DFT results

Calculations on the gas-phase reaction Si(OCH3)3(CH2CH2CH3) + cyclo[NHSiH2NHSiH2] → Si(OCH3)2(CH2CH2CH3)(NHSiH2NHSiH2OCH3) (second reactant: a molecular model of a silazane ring of two Si; surface modeled: silicon nitride) with transition-state theory with Eckart tunneling on r²SCAN-D4//ωB97X-D3(BJ) (remark: not checked against measurements; a structure keeps a stray imaginary mode; a lower saddle may exist) yield a log10 of the rate constant in cm³ molecule⁻¹ s⁻¹ (100 °C, high-pressure limit) of -20.7, a log10 of the rate constant in cm³ molecule⁻¹ s⁻¹ (200 °C, high-pressure limit) of -20.0, a log10 of the rate constant in cm³ molecule⁻¹ s⁻¹ (300 °C, high-pressure limit) of -19.5 and a log10 of the rate constant in cm³ molecule⁻¹ s⁻¹ (400 °C, high-pressure limit) of -19.1. With optB88-vdW//rev-vdW-DF2, we obtain for the reaction SiH4* → SiH3* + H* on Rh(211) precovered with 5.6 Cl per nm² (1.07 nm² cell) (remark: not checked against measurements; an adsorbed state may be short-lived; only a state on top of the layer, and a chemisorbed one may have been missed; it may split as it lands) a reaction energy (each species adsorbed separately) of -1.85 eV.